{"compound": "amorphous Hf0.55Al0.33Si0.12Ox", "method": "r2SCAN with HSE06's shift", "remark": "a learned potential made the glass", "calculated Tauc optical gap [eV]": 5.70, "refractive index n at λ = 633 nm": 1.905}